Calculations on Ba2AuInTe5 (Cmc21) with r2SCAN+rVV10 yield a heat of formation of -1.0 eV per atom. With r2SCAN meta-GGA, we obtain for Ag2RhMg (P4/mmm) a cell volume per atom of 16 Å³/atom. With r2SCAN meta-GGA, we obtain for Sn2PtNiLa (P4/nmm) a cell volume per atom of 21 Å³/atom. Calculations on Ru2Ba2Ge2N (C2/m) with r2SCAN meta-GGA yield a reflectance at 450 nm of 42 %, a reflectance at 550 nm of 39 %, a reflectance at 633 nm of 42 % and a reflectance at 650 nm of 42 %. Calculations on PbFeSe2O8 (C2/m) with HSE06 hybrid DFT yield a magnitude of the largest Fe magnetic moment within atomic spheres of 3.45 μ_B. Calculations on Bi3ZnBa2 (Pmm2) with r2SCAN+rVV10 yield a minimum Zn–Bi interatomic distance of 2.70 angstrom, a shortest Bi–Bi bond length of 3.20 angstrom and a minimum Ba–Bi interatomic distance of 3.58 angstrom. With r2SCAN meta-GGA, we obtain for Al5MnSc (P4/mmm) an imaginary dielectric function ε_2 (interband only) at 0.5 eV of 45, an imaginary dielectric function ε_2 (interband only) at 0.75 eV of 55, an imaginary dielectric function ε_2 (interband only) at 1 eV of 42, an imaginary dielectric function ε_2 (interband only) at 1.25 eV of 33, an imaginary dielectric function ε_2 (interband only) at 1.5 eV of 28 and an imaginary dielectric function ε_2 (interband only) at 2 eV of 20. With r2SCAN meta-GGA, we obtain for Au5Mg4Sr (P4/mmm) an ε′(633 nm) of -12 and an imaginary part of the relative permittivity at 633 nm of 17. Calculations on Rb2PbF6 (P-3m1) with r2SCAN meta-GGA yield an energy above the hull (EAH) of 0.0 meV/atom, a cohesive energy per atom of 3.70 eV per atom, a density of 5.20 g/cm^3 and an energy of formation including the spin-orbit interaction of -2.604 eV per atom. With r2SCAN+U, we obtain for Ni2InSnO6 (R3) a magnitude of the Ni spin magnetic moment with spin-orbit coupling of 1.46 μ_B and a net μ_spin (SOC) of 3.00 μB per formula unit. With r2SCAN meta-GGA, we obtain for La2Ir3PtSb4 (P-4m2) an imaginary dielectric function ε_2 (interband only) at 0.5 eV of 58, an imaginary dielectric function ε_2 (interband only) at 0.75 eV of 31, an imaginary dielectric function ε_2 (interband only) at 1 eV of 19, an imaginary dielectric function ε_2 (interband only) at 1.25 eV of 17, an imaginary dielectric function ε_2 (interband only) at 1.5 eV of 16 and an imaginary dielectric function ε_2 (interband only) at 2 eV of 11. Calculations on SnCu2Ca2 (Immm) with r2SCAN meta-GGA yield a Cu quadrupolar coupling magnitude of 41.7 MHz, a highest-frequency Cu NQR line of 20.8 MHz, a principal component of the electric field gradient at the tin site of 3.71 ×10²¹ V/m² and an asymmetry parameter η of the Sn EFG tensor of 0.19.